{"formula": "NF3 on the unpassivated (111) face of bixbyite-phase In2O3", "case": "coverage 0.56 per nm², intact", "xc": "HSE06-D3//r2SCAN+rVV10", "remark": "not checked against measurements; at best metastable, as a reacted form is lower in r2SCAN+rVV10", "adsorption energy (negative if bound) [eV]": -0.29}
{"formula": "C2H4 adsorbed on the α-cristobalite SiO2 (101) surface (4.9 single silanols nm⁻²)", "case": "coverage 0.61 per nm², intact", "xc": "ωB97M-V//r2SCAN+rVV10", "remark": "the same calculation in r2SCAN+rVV10 missed its lab check", "adsorption energy (negative if bound) [eV]": -0.34}